gas-phase reaction SiH(NH2)⁻ → Si(NH2) + H⁻
functional: ωB97M-V//ωB97X-D3(BJ)
remark: not checked against measurements; more diffuse functions might bind the anion more; the ion is at best metastable
ΔE of dissociation at 0 K: 2.32 eV

GaN (wurtzite), Mg content 12.5% and Ge content 12.5% of cation sites, unstressed single-domain crystal, disorder represented by a single Ga36Mg6Ge6N48 quasirandom cell
functional: DFT (PBEsol)
remark: the same calculation in r2SCAN+rVV10 missed its lab check
d33: 3.3 pm/V
d31: -1.7 pm/V
d15: -3.5 pm/V
substrate-clamped piezoelectric response d33,f along c: 2.45 pm/V

an adlayer of CN on Si/Ti-terminated Ti5Si3(0001), 1.44 nm² cell
functional: rev-vdW-DF2
remark: not checked against measurements; the surface itself rearranges; at best metastable in rev-vdW-DF2; the program warned about an electronic state
integral formation energy per adsorbate at 9.7 nm⁻² coverage, vs. CH4(g), NH3(g) and H2(g): 1.99 eV

bare non-crystalline InGaZnO4, surface Zn atom (bonded to 3 O, and to O of the adsorbate; 1.6 Å below the adsorbate-free surface's top heavy atom) beside intact adsorbed hexafluoroacetylacetone (enol), adsorbate coverage of 0.86 per nm²
functional: HSE06 ΔSCF on r2SCAN+rVV10 geometries
remark: its lab check passed, but had no case like this; one small patch, and a learned potential made the glass; at best metastable, as a reacted form is lower; a bond of the surface opens
binding energy offset of the zinc 2p3/2 photoemission peak from the substrate's own peak: 0.14 eV

the gas-phase ion-pair formation e⁻ + Sb(OEt) → Sb⁻ + OEt⁺ (rearranged) + e⁻
functional: ωB97M-V//ωB97X-D3(BJ)
remark: not checked against measurements
thermodynamic threshold (T = 0 K): 7.66 eV

decomposition of Ti(CH2)(CH3)* into Ti(CH3)* + CH2* on the Si-terminated (021) facet of TiSi2 in the C49 structure (cell axes a < c < b)
functional: RPBE//rev-vdW-DF2
activation energy from the adsorbed reactant: 0.76 eV

IrAl3 [P6_3/mmc], randomly distributed Ir_Al substitutional defects, concentration 8% on the aluminum sublattice, 6.2 per 100 sites overall
functional: DFT (PBEsol)
remark: the perfect host distorts too; many defects may have changed form on relaxing
typical Ir–Ir nearest-neighbor distance: 2.90 Å
typical d_NN(Ir→Al): 2.44 Å
typical Al–Al nearest-neighbor distance: 2.70 Å

Ga-site Bi in free-standing GaS single layer
functional: HSE06 hybrid DFT
remark: such sites, shapes and spins missed their lab check
total magnetic moment (spin only) in charge state -2: 0.0 Bohr magnetons
nearest-neighbour Bi–Ga distance in charge state -2: 2.62 Å
Bader charge on Bi (q = -2): 0.23 e

pair of neutral Co and Br atoms in vacuum, lowest electronic state found, relative to the separated-atom limit
functional: scalar-relativistic Hartree-Fock
remark: not checked against measurements
interaction potential at an internuclear distance of 0.25 Å: 9725.1 eV
interaction potential at an internuclear distance of 0.3 Å: 6413.2 eV
interaction potential at an internuclear distance of 0.35 Å: 4286.6 eV
interaction potential at an internuclear distance of 0.4 Å: 2917.8 eV
interaction potential at an internuclear distance of 0.45 Å: 2065.5 eV
interaction potential at an internuclear distance of 0.5 Å: 1515.6 eV

gas-phase dissociation SiMe2(vinyl) → SiMe(vinyl) + CH3
functional: ωB97M-V//ωB97X-D3(BJ)
remark: not checked against measurements
ΔE_diss(0 K): 2.52 eV

ZrO2 [P42/nmc], tetragonal structure, in tension along [001], other stresses relaxed
functional: r2SCAN meta-GGA
remark: past the first instability in r2SCAN
lateral strain ε_lat normal to the plane containing the load axis and [100] at 5% longitudinal tensile strain: -0.5 %
lateral strain ε_lat normal to the plane containing the load axis and [100] at 7.5% longitudinal tensile strain: -0.6 %
lateral strain ε_lat normal to the plane containing the load axis and [100] at 10% longitudinal tensile strain: -0.8 %
lateral strain ε_lat normal to the plane containing the load axis and [100] at 12.5% longitudinal tensile strain: -0.9 %
lateral strain ε_lat normal to the plane containing the load axis and [100] at 15% longitudinal tensile strain: -1.1 %
lateral strain ε_lat normal to the plane containing the load axis and [100] at 17.5% longitudinal tensile strain: -1.2 %

reaction N2* → 2 N* on Al-terminated θ-CuAl2(001)
functional: harmonic transition-state theory on r2SCAN+rVV10//rev-vdW-DF2
remark: the same calculation in rev-vdW-DF2 missed its lab check on barriers; the surface itself rearranges
log10 of the rate constant of the forward reaction in s⁻¹ at 200 °C: 6.4
log10 of the rate constant of the forward reaction in s⁻¹ at 300 °C: 7.5
log10 of the rate constant of the forward reaction in s⁻¹ at 400 °C: 8.4

substitutional Mo atom in the topmost atomic layer of the stepped Ru(10-15) surface
functional: r2SCAN+rVV10 on rescaled rev-vdW-DF2 geometries
remark: the same calculation in rev-vdW-DF2 missed its lab check on pure metals
Mo_Ru defect formation energy with chemical potentials from solid Mo and solid Ru: -0.24 eV
energy change on moving the impurity to this site from an equivalent site 3.9 Å below the surface: 0.10 eV

Cu/Cu(111), single adatom at a B-type step with alternating Cu and Bi edge atoms
functional: RPBE
remark: the adatom is metastable, as it's lower once it enters or rearranges the surface; the adatom is partly embedded, or the surface buckles under it; the added element's arrangement is assumed
E(step foot) − E(terrace): -0.395 eV

amorphous In2O3 (a-In2O3), O atom (neighbours In at 2.07 Å (which has 6 O), In at 2.10 Å (6 O), In at 2.17 Å (6 O)), pristine structure from quench run 4, 1 eV line broadening, absolute energy scale set by the measured peak of ZnO
functional: r2SCAN with half a core hole
remark: such values missed their lab check; a learned potential made the glass
E_onset (O K-edge, σ = 0.25 Mb): 531.13 eV
normalized first moment of the O K-edge XAS spectrum over 528–548 eV: 538.42 eV
location of the 1st of 3 maxima in the O K-edge absorption cross-section: 533.0 eV
position of the 2nd of 3 oxygen K-edge absorption peaks: 538.4 eV
E_peak (O K-edge absorption, peak 3 of 3): 544.6 eV

NbBr3⁻ + O dissociation channel of electron attachment to an isolated NbOBr3 molecule
functional: CCSD(T)//ωB97X-D3(BJ)
remark: not checked against measurements; a large triples correction
thermodynamic threshold (T = 0 K): 5.33 eV

NiScSi3 [Cmmm], r²SCAN geometry, c < a < b setting
functional: LAK
average Fermi velocity: 7.07 ×10⁵ m/s

Al3YN4 [Cm], fluorine interstitial (F_i), chemically ordered alloy
functional: r2SCAN meta-GGA
nearest-neighbour F–Al distance, charge state -1: 1.97 Å

beta-Ga2O3, substitutional sodium impurity at the gallium site (Na_Ga), charge -1, spin 1/2, on the Ga site with 6 O at a mean 2.00 Å, about C1 symmetry, nucleus: O with 2 Ga at 1.90 to 2.05 Å and 1 Na at 2.28 Å, with the most spin
functional: HSE06 hybrid DFT
smallest-magnitude principal value of the ¹⁷O hyperfine tensor: 75.6 MHz
¹⁷O principal hyperfine coupling constant (middle by magnitude): 78.5 MHz
largest-magnitude principal value of the ¹⁷O hyperfine tensor: -314 MHz
core-polarization contribution to the ¹⁷O isotropic hyperfine coupling constant: 111 MHz

Sc-substituted GaN in the zinc blende structure, with a Sc cation site fraction of 33.3%, zero stress, one Ga32Sc16N48 special quasirandom structure (SQS)
functional: HSE06 on r2SCAN+rVV10 geometries
remark: not checked against measurements
relative energy with respect to the wurtzite phase: 74.1 meV per formula unit

the aqueous cleavage of the Y-O bond of Y(OH)F(H2O)-OY(OH)2(H2O) (a cluster model of Y2O3) by HF with H3O⁺, 3 further explicit waters, etchant at 1 mol/L, its parts already together, a path on which the metal first binds the new group
functional: ωB97M-V/C-PCM//B3LYP-D4
remark: this method missed its lab check; includes the metal's uptake of water; the metal may hold too few waters; forms with a further bridge, which can be much lower, were left out
ΔG_RC relative to isolated reactants (T = 25 °C): -219.7 kJ mol⁻¹
Gibbs free energy of the first transition state (Y-F bond formation) relative to the separated reactants at 25 °C: -228.4 kJ mol⁻¹
ΔG of the intermediate vs. separated reactants (bond intact, new ligand other than H2O on the metal, 25 °C): -295.2 kJ mol⁻¹
product-complex free energy at 25 °C, referenced to the free reactants: -224.0 kJ mol⁻¹

bare W(110) surface, reaction Hf(NMe2)4 → Hf(NMe2)3* + NMe2* (Hf(NMe2)4 = tetrakis(dimethylamido)hafnium) at a full inhibitor layer of thiophene (bound by thiophene → C4H4S*; 2.7 per nm²), simulation cell cross-section 1.48 nm²
functional: rev-vdW-DF2//r2SCAN+rVV10
remark: not checked against measurements
E_TS − E(separated reactants): 0.77 eV
ΔE‡ (from the adsorbed state): 1.62 eV
E_TS(inhibited) − E_TS(uninhibited), each at its best site: 3.77 eV

Al0.75Sc0.25N (wurtzite), Zn content 4.17% and Zr content 4.17% of cation sites, zero stress, one Al32Sc12Zr2Zn2N48 special quasirandom structure (SQS)
functional: DFT-LDA
remark: not checked against measurements
lattice parameter a: 3.232 Å
unit-cell edge c: 4.948 Å

CH4 on hydroxylated monoclinic HfO2(001) with 7.6 bridging OH per nm², molecularly adsorbed at 0.95 per nm²
functional: r2SCAN+rVV10
shortest nonbonded distance from H of the adsorbed species to Hf of the substrate surface: 3.13 Å
largest change in d(C–H) from the free to the adsorbed molecule: 0.005 Å